DFT results

CdP2O6 (C2/c)
functional: r2SCAN
depth of the self-trapped hole's level: 2.59 eV
hole self-trapping energy: 1.03 eV

Tl2SrTa2O7 (I4/mmm)
functional: r2SCAN
depth of the self-trapped hole's level: 1.71 eV
hole self-trapping energy: 0.49 eV

F6GeLi2 (P42/mnm, #136)
functional: r2SCAN
depth of the self-trapped hole's level: 4.31 eV
hole self-trapping energy: 1.67 eV

CsInO2 (P63/mmc, #194)
functional: r2SCAN
depth of the self-trapped hole's level: 1.27 eV
hole self-trapping energy: 0.39 eV

glaserite-type Cs3Mo2NaO8
functional: r2SCAN
depth of the self-trapped hole's level: 2.81 eV
hole self-trapping energy: 0.99 eV

BaCl10Pb4 (R-3m, #166)
functional: r2SCAN+rVV10
depth of the self-trapped hole's level: 2.34 eV
hole self-trapping energy: 0.59 eV
hole hopping barrier: 0.24 eV

AlBO4Sr (Pccn, #56)
functional: r2SCAN
depth of the self-trapped hole's level: 2.64 eV
hole self-trapping energy: 1.10 eV

F6K2Ti (P63mc, #186)
functional: r2SCAN
depth of the self-trapped hole's level: 4.65 eV
hole self-trapping energy: 1.91 eV

kieserite-type MgSeO4·H2O
functional: r2SCAN
depth of the self-trapped hole's level: 2.23 eV
hole self-trapping energy: 0.74 eV

Ba3Cl2O5Tm2 (I4/mmm, #139)
functional: r2SCAN
depth of the self-trapped hole's level: 1.78 eV
hole self-trapping energy: 0.67 eV

Li2CaO2 (P-3m1)
functional: r2SCAN
depth of the self-trapped hole's level: 1.43 eV
hole self-trapping energy: 0.44 eV

ClMoNa3O4 (P4/nmm, #129)
functional: r2SCAN
depth of the self-trapped hole's level: 2.03 eV
hole self-trapping energy: 0.86 eV

kaolinite (Al2H4O9Si2)
functional: r2SCAN+rVV10
depth of the self-trapped hole's level: 3.09 eV
hole self-trapping energy: 1.35 eV